Calculated properties

Within LDA (VWN), AlCo<sub>4</sub>Ni<sub>3</sub> (P4/mmm, tetragonal) is found to have an electronic DOS in a window of about ±0.2 eV centered on the Fermi energy of 1.221 states/eV per atom, an electron spin polarization in an energy window around E<sub>F</sub> of -64.46 % and a max. atomic spin moment m<sub>s</sub> of 1.536 μB.